Simulation summary

With DFT-PBE, we obtain for BaSnF6 (R-3) a mean electron effective mass of 0.75 m_e.

With DFT-PBE, we obtain for monoclinic GaInYN$_{3}$ (C2/m) a mean electron effective mass of 0.12 m_e.

Calculations on InGaAl2N4 (P3m1) with DFT-PBE yield a mean electron effective mass of 0.19 m_e.

Calculations on tetragonal BiScO$_{2}$S (I4mm) with DFT-PBE yield a mean electron effective mass of 0.49 m_e.

With DFT-PBE, we obtain for orthorhombic ZnGeN$_{2}$ (Pna2$_{1}$) ((010) plane strained biaxially by -2.4%) a mean electron effective mass of 0.18 m_e.

With DFT-PBEsol, we obtain for tetragonal Sn$_{2}$LaNaO$_{6}$ (P4/mmm) a mean electron effective mass of 0.22 m_e.

With DFT (LDA), we obtain for tetragonal Al$_{3}$Ga$_{2}$SbAs$_{4}$ (I$\bar{4}$m2) a mean electron effective mass of 0.07 m_e.

With DFT-PBE, we obtain for In4Ga4P5As3 (Cm) (+1.6% uniaxial strain along [010]) (remark: doubtful: the gap is so narrow that the bands may be inverted) a mean electron effective mass of 0.03 m_e.

Calculations on tetragonal Zr$_{2}$TiHfO$_{8}$ (P$\bar{4}$2m) (uniaxial [001] strain of -1.5%) with DFT-r2SCAN yield a mean electron effective mass of 2.12 m_e.

Calculations on monoclinic Hf$_{2}$In$_{2}$O$_{7}$ (C2/m) (fixed In$_{2}$Ge$_{2}$O$_{7}$ cell) with DFT (LDA) yield a mean electron effective mass of 0.42 m_e.

With PBE+D3(BJ), we obtain for InAg7O4 (P2/m) (remark: doubtful: the gap is so narrow that the bands may be inverted) a mean electron effective mass of 0.64 m_e.

With GLLB-SC, we obtain for monoclinic In$_{2}$ScYN$_{4}$ (Cm) a mean electron effective mass of 0.19 m_e.

With DFT-r2SCAN, we obtain for monoclinic GaSc$_{4}$YN$_{6}$ (C2) (fixed YSc$_{4}$InN$_{6}$ cell) (remark: doubtful) a mean electron effective mass of 0.34 m_e.

Calculations on orthorhombic Ge$_{3}$HfO$_{8}$ (Immm) with DFT-PBE yield a mean electron effective mass of 0.25 m_e.

Calculations on orthorhombic Al$_{3}$In$_{2}$AsSb$_{4}$ (Imm2) (fixed Ga$_{2}$Al$_{3}$AsSb$_{4}$ cell) with DFT-PBE yield a mean electron effective mass of 0.10 m_e.

With PW91, we obtain for orthorhombic ZrHfS$_{3}$O (Immm) (Imm2 atomic arrangement with 57% mixed pairs) (remark: doubtful) a mean electron effective mass of 0.32 m_e.